Formula, Space group, System, Method, Remark, Isotropic hyperfine coupling constant of ⁶⁷Zn [MHz], ⁶⁷Zn anisotropic hyperfine constant b (A∥ = a + 2b) [MHz]
wurtzite ZnO, P63mc, "Cu on Zn's site next to a vacancy of Zn, charge -2, spin 1/2, about Cs symmetry, nucleus: Zn with 4 O at 1.88 to 2.01 Å, 3.16 Å from the atom with the most spin, mean of 2 alike", HSE06, the isotropic part lacks core polarization, -3.19, -0.37
IGZO, "P2/m, No. 10", "vacant In site (Va_{In}), Ga and Zn ordered in rows, charge -1, spin 1, on the In site with 6 O at a mean 2.19 Å, about C2h symmetry, nucleus: Zn with 5 O at 1.96 to 2.21 Å, 2.02 Å from the atom with the most spin, mean of 2 alike", PBEsol on HSE06 geometries, this charge is never the stable one; the isotropic part lacks core polarization, -12.4, 3.22